r2SCAN+SOC predicts that MgSc2ZrO [P4/mmm] has a density of states N(E) averaged over approximately EF ± 0.4 eV of 0.615 states/eV per atom. hybrid DFT (HSE06) predicts that Zr3TiCo4Ge4 [Cm] has a density of states N(E) averaged over approximately EF ± 0.4 eV of 0.470 states/eV per atom and a TiCoGe–ZrCoGe mixing energy (P63mc endmembers as reference) of -7.135 meV atom⁻¹. DFT (PBEsol) gives the point defect Hf_{Ta}^{0} in Hf3Ta2C5 [C2/m] (30-atom cell) a density of states N(E) averaged over approximately EF ± 0.4 eV of 0.242 states/eV per atom. DFT (PBEsol) gives Ti2VIr [Fm-3m] a density of states N(E) averaged over approximately EF ± 0.4 eV of 1.089 states/eV per atom, a spin polarization near EF of -31.95 %, a largest atomic spin magnetic moment of 1.101 Bohr magnetons, a magnetocrystalline anisotropy energy (positive for an easy axis) of 0.000 meV atom⁻¹, a magnetocrystalline anisotropy constant K (K > 0 for an easy axis) of 0.000 MJ/m³ and an orbital moment of the most magnetic element of 0.005 Bohr magnetons. DFT-LDA predicts that the point defect Ga_{In} (4-fold site) in CaMnIn4S8 [R3m] (1 in 8) (remark: not the ground state) has a density of states N(E) averaged over approximately EF ± 0.4 eV of 0.148 states/eV per atom, a spin polarization near EF of 73.06 %, a total magnetic moment per cell of 9.761 Bohr magnetons and a largest atomic spin magnetic moment of 4.388 Bohr magnetons. DFT (r2SCAN) predicts that the point defect Ag_{Ni} (next to 3 Al and 9 Ni) in Ni2CuAl [R-3m] (25% Ag) (remark: doubtful) has a density of states N(E) averaged over approximately EF ± 0.4 eV of 0.675 states/eV per atom. SOGGA11 gives the point defect Ta_{Cu} in PtCu3 [Pm-3m] (1 in 24) a density of states N(E) averaged over approximately EF ± 0.4 eV of 0.359 states/eV per atom. DFT (PBEsol) gives the point defect Co_{Cu} in Cu2ZnSnSe2Te2 [Fmm2] (1 in 8) a density of states N(E) averaged over approximately EF ± 0.4 eV of 0.237 states/eV per atom, a spin polarization near EF of -18.87 %, a total magnetic moment per cell of 2.111 Bohr magnetons and a largest atomic spin magnetic moment of 1.626 Bohr magnetons. hybrid DFT (HSE06) gives the point defect Ru_{Ir} in CaZrIr4Si4 [P4/mmm] (1 in 12) a density of states N(E) averaged over approximately EF ± 0.4 eV of 0.255 states/eV per atom. SOGGA11 predicts that the point defect N_{C} in molybdenum borocarbide (Mo2BC) [Cmcm] (1 in 8) has a density of states N(E) averaged over approximately EF ± 0.4 eV of 0.398 states/eV per atom. v2-sregTM gives the point defect S_{i}^{0} in ordered La3AsSe0.5S1.5 [C2/m] (36-atom cell) a density of states N(E) averaged over approximately EF ± 0.4 eV of 0.400 states/eV per atom. DFT (r2SCAN) predicts that WCo [P63/mmc] has a density of states N(E) averaged over approximately EF ± 0.4 eV of 0.839 states/eV per atom.